Calculated properties

crystal  case  functional  remark  enthalpy change of the reaction at 298 K [eV]
reaction Mo(CH2CHCH2)Cp(CO)2(g) + 18 N2O(g) → Mo(s) + 10 CO2(g) + 5 H2(g) + 18 N2(g)  -  ωB97M-V with measured sublimation enthalpies  this method missed its lab check  -55.50
reaction Ru(dmpd)2(g) + 14 NH3(g) → Ru(s) + 14 HCN(g) + 25 H2(g)  dmpd: 2,4-dimethylpentadienyl  ωB97M-V with measured sublimation enthalpies  this method missed its lab check  25.85
reaction 3 Mo(CO)6(g) + 1/2 Si2H6(g) → Mo3Si(s) + 18 CO(g) + 3/2 H2(g)  -  ωB97M-V with measured sublimation enthalpies and rev-vdW-DF2's formation energy of the solid  this method missed its lab check  4.97
reaction 1/2 [RhCl3]2(g) + 3 SiH3Cl(g) → RhSi(s) + 2 SiHCl3(g) + 7/2 H2(g)  -  ωB97M-V with measured sublimation enthalpies and rev-vdW-DF2's formation energy of the solid  this method missed its lab check  -6.94
the reaction Ir(MeCp)(cod)(g) + 9/4 CH3OH(g) → Ir(s) + 7 C2H4(g) + 9/4 CO(g)  cod: 1,5-cyclooctadiene  ωB97M(2) with measured sublimation enthalpies  the same calculation in ωB97M-V missed its lab check  5.09
reaction Nb(CH3O)5(g) + 4 SiH3Cl(g) → NbSi2(s) + 2 SiCl2(g) + 5 CO(g) + 27/2 H2(g)  -  ωB97M(2) with measured sublimation enthalpies and rev-vdW-DF2's formation energy of the solid  the same calculation in ωB97M-V missed its lab check  8.69
TiSi2(s) formation via TiI4(g) + 6 SiH2I2(g) → TiSi2(s) + 4 SiI4(g) + 6 H2(g)  -  ωB97M-V with measured sublimation enthalpies and rev-vdW-DF2's formation energy of the solid  this method missed its lab check  -1.24
reaction Ni(CO)4(g) + SiH3CH3(g) → NiSi(s) + 4 CO(g) + H2(g) + CH4(g)  -  CCSD(T) with measured sublimation enthalpies and rev-vdW-DF2's formation energy of the solid  -  0.36
reaction RhCp(CO)2(g) + 1/2 H2(g) → Rh(s) + CpH(g) + 2 CO(g)  -  CCSD(T) with measured sublimation enthalpies  -  0.73
the reaction Ru(EtCp)2(g) + SiH3N(CH3)2(g) → RuSi(s) + 2 cyclo[C(CHCH3)CHCHCHCH](g) + CH3NCH2(g) + 3 H2(g)  -  CCSD(T) with measured sublimation enthalpies and rev-vdW-DF2's formation energy of the solid  -  2.66
reaction Ni(CH2CHCH2)2(g) → Ni(s) + CH3CHCH2(g) + CH2CCH2(g)  -  CCSD(T) with measured sublimation enthalpies  -  0.39
reaction 14 Al(CH3)2Cl(g) + TiI4(g) → Al3Ti(s) + 7 Al(CH3)Cl2(g) + 4 AlI(g) + 21 CH3(g)  -  ωB97M(2) with measured sublimation enthalpies and rev-vdW-DF2's formation energy of the solid  the same calculation in ωB97M-V missed its lab check  42.71